{"compound": "a regular Hf-O bond near the interface of amorphous HfO2 on monolayer MoS2", "system": "1.6 Å into the amorphous HfO2 from interface 1, total charge 0, reaction: Hf-O + H2 → Hf-H + H-O", "method": "r2SCAN+rVV10 + harmonic transition-state theory", "remark": "one path at one site in one model; only H's modes are counted; no tunnelling; not checked against measurements", "deuterium kinetic isotope effect (k_H/k_D) on the forward rate constant at 125 °C": 3.2, "deuterium kinetic isotope effect (k_H/k_D) on the forward rate constant at 400 °C": 2.3, "factor by which the reverse reaction is faster with hydrogen than with deuterium at 125 °C": 2.7, "factor by which the reverse reaction is faster with hydrogen than with deuterium at 400 °C": 2.1}